Computed values

ZnIn2SnAs4 in #121
functional: HSE
calculated smallest valence-to-conduction band separation at the same k-point: 0.38 eV

AlV(BO3)2 in #148
functional: r2SCAN+U
mean atomic volume: 8.4 A^3/atom